With r²SCAN+rVV10, we obtain for C5H7BClNO2 (Pc, No. 7) an electron effective mass me* along the b direction of 8.9 m0 and an electron effective mass at 5° from the normal to the bc plane of 12 m0.
Calculations on Br6Rb2Se (Fm-3m, No. 225) with r²SCAN + spin-orbit coupling yield a bandgap (r2SCAN, SOC included) of 1.75 eV.
With r2SCAN, we obtain for CCrGaMo (P-6m2, No. 187) an unscreened Drude plasma energy of 3.08 eV, a lowest principal unscreened plasma frequency of 1.72 eV, a lowest plasmon frequency of 21.59 eV, a fraction of incident sunlight absorbed by an opaque specimen of 46 %, a visible transmittance T_vis at a film thickness of 10 nm of 26 % and a width of the hyperbolic frequency range of 0.00 eV.
With r2SCAN, we obtain for Fe2Ni5Rh4 (C2/m) a heat of formation of -0.04 eV atom⁻¹.
Calculations on Pd8In2Se (Immm) with r2SCAN yield a number of electrons in occupied 4d states per Pd atom of 9.3, an occupied Pd 4d band centre relative to EF of -2.71 eV, a number of electrons in occupied 5s states per In atom of 1.1, an occupied In 5s band centre relative to EF of -6.24 eV, a number of electrons in occupied 5p states per In atom of 2.0 and an occupied In 5p band centre relative to EF of -3.56 eV.
Calculations on Cs2MgNp2S6 (C2/m, No. 12) with r²SCAN+rVV10 yield a distance to the convex hull of 0.0 meV/atom, a cohesive energy of the solid of 4.64 eV atom⁻¹ and a ρ_calc of 4.79 g/cc.
Calculations on B6VY2 (P6/mmm, No. 191) with r2SCAN yield a G-modulus of 154 GPa, a Young's modulus (Y) of 359 GPa, a lateral contraction ratio ν of 0.16, a ρ_calc of 5.07 g/cc, a bulk modulus B of 178 GPa and a universal anisotropy factor AU of 0.14.
Calculations on BaCrN2 (Cmce, No. 64) with r2SCAN yield an average atomic basin volume of barium from Bader analysis of 24.6 Å3, an average atomic basin volume of chromium from Bader analysis of 8.7 Å3 and an average atomic basin volume of nitrogen from Bader analysis of 15.8 Å3.
With r²SCAN+rVV10, we obtain for C30H24N4 (P-1, No. 2) a stiffness coefficient c11 of 16.4 GPa, a stiffness coefficient c12 of 9.4 GPa, a stiffness coefficient c13 of 5.1 GPa, a stiffness coefficient c22 of 15.8 GPa, a stiffness coefficient c23 of 5.1 GPa and a stiffness coefficient c33 of 28.6 GPa.
With r2SCAN, we obtain for Al3CuNi4 (P4/mmm, No. 123) a number of electrons in occupied 3d states per Ni atom of 9.0, an occupied Ni 3d band centre relative to EF of -2.20 eV, a number of electrons in occupied 3d states per Cu atom of 9.7, an occupied Cu 3d band centre relative to EF of -2.94 eV, a number of electrons in occupied 3p states per Al atom of 2.4 and an occupied Al 3p band centre relative to EF of -4.53 eV.
With r2SCAN, we obtain for MnP-type molybdenum monoarsenide a ⟨q_Bader⟩(Mo) of 0.71 e and a ⟨q_Bader⟩(As) of -0.71 e.
Calculations on CaNbO3 (R3c, No. 161) with r2SCAN yield a heat of formation of -3.04 eV atom⁻¹.
With r²SCAN+rVV10, we obtain for Y2CuInTe4 (Cmcm) a number of electrons in occupied 5s states per Te atom of 1.7, a VBM-referenced center of mass of the occupied Te 5s partial DOS of -11.38 eV, a number of electrons in occupied 5p states per Te atom of 4.6 and a VBM-referenced center of mass of the occupied Te 5p partial DOS of -2.94 eV.
Calculations on PdPt3Si2 (Pmc21, No. 26) with HSE06 yield a calculated electronic band gap of 0.00 eV.
With r2SCAN, we obtain for Cs2F12Mg3Np (R-3m, No. 166) a calculated electronic band gap of 1.98 eV.
Calculations on Ca2LaNbO6 (Pc, No. 7) with r2SCAN yield a lanthanum electric field gradient (Vzz) of -13.7 ×10²¹ V/m², an asymmetry parameter of the electric field gradient at La of 0.49, a size of the La NMR quadrupolar coupling CQ of 68.3 MHz, a highest pure quadrupole resonance frequency of lanthanum of 14.3 MHz, a niobium electric field gradient (Vzz) of -2.97 ×10²¹ V/m² and an asymmetry parameter of the electric field gradient at Nb of 0.71.
With r²SCAN+rVV10, we obtain for BBaSe3 (C2/m, No. 12) a stiffness coefficient c11 of 49.2 GPa, a stiffness coefficient c12 of 13.2 GPa, a stiffness coefficient c13 of 15.9 GPa, a stiffness coefficient c22 of 86.1 GPa, a stiffness coefficient c23 of 21.6 GPa and a stiffness coefficient c33 of 20.5 GPa.
With r2SCAN, we obtain for AlOs2V2 (I4/mmm, No. 139) an unscreened Drude plasma energy of 4.00 eV, a lowest principal unscreened plasma frequency of 2.15 eV, a fraction of incident sunlight absorbed by an opaque specimen of 46 %, a visible transmittance T_vis at a film thickness of 10 nm of 11 %, a width of the hyperbolic frequency range of 0.23 eV and an absorptive part ε2 of the interband dielectric function averaged from 800 to 2500 nm of 13.
With r²SCAN+rVV10, we obtain for C13H11ClO3 (P21, No. 4) a heat of formation of -0.18 eV atom⁻¹.
With r²SCAN+rVV10, we obtain for CsZnCmS3 (Cmcm, No. 63) a number of electrons in occupied 5p states per Cs atom of 6.0, a VBM-referenced center of mass of the occupied Cs 5p partial DOS of -7.58 eV, a number of electrons in occupied 3d states per Zn atom of 10, a VBM-referenced center of mass of the occupied Zn 3d partial DOS of -6.17 eV, a number of electrons in occupied 6d states per curium atom of 2.0 and a number of electrons in occupied 5f states per curium atom of 7.2.
Calculations on Zr4CuSnC2 (P-6m2) with r2SCAN yield an imaginary dielectric function ε2 (interband only) at 0.5 eV of 63, an imaginary dielectric function ε2 (interband only) at 0.75 eV of 38, an imaginary dielectric function ε2 (interband only) at 1 eV of 38, an imaginary dielectric function ε2 (interband only) at 1.25 eV of 28, an imaginary dielectric function ε2 (interband only) at 1.5 eV of 16 and an imaginary dielectric function ε2 (interband only) at 2 eV of 17.
Calculations on Ba2Ni (P63mc, No. 186) with r²SCAN+rVV10 yield an average atomic basin volume of barium from Bader analysis of 44.5 Å3 and an average atomic basin volume of nickel from Bader analysis of 35.6 Å3.
Calculations on BaIn2Rh2 (Fddd, No. 70) with r2SCAN yield a real part of the dielectric function at 633 nm of -2.7 and an imaginary relative permittivity (2nk) at 633 nm of 16.
Calculations on IrZnIn4 (I4/mcm) with r2SCAN yield a ρλ product along the least favorable axis of 19.0 ×10⁻¹⁶ Ω m².